Simulation summary

Formula & Space group & Case & Functional & Remark & Phonon mean free path (MFP) at which cumulative κ reaches 50% of the total [nm] \\
\hline
ZnInGaO4 & R3m & W on Zn's site, ordered model, charge +4, no free-carrier scattering, 1e20 defects/cm³, 300 K, relaxation-time approximation & HSE06 (partly with r2SCAN force constants) + T-matrix and Boltzmann transport & the same calculation in r2SCAN missed its lab check on dopants that give free carriers; the defect's scattering is probably a little low; the real, disordered material conducts heat much less well & 340 \\